{"formula": "monoclinic NdTaO4", "sg": "C2/c, no. 15", "xc": "r2SCAN", "rms atomic displacement of neodymium per Cartesian direction at 298 K [Å]": 0.064, "rms atomic displacement of tantalum per Cartesian direction at 298 K [Å]": 0.060, "rms atomic displacement of oxygen per Cartesian direction at 298 K [Å]": 0.081}
{"formula": "NbOF3", "sg": "Cmcm", "xc": "r2SCAN+rVV10", "remark": "without LO-TO splitting", "highest Γ-point phonon frequency [cm^-1]": 951}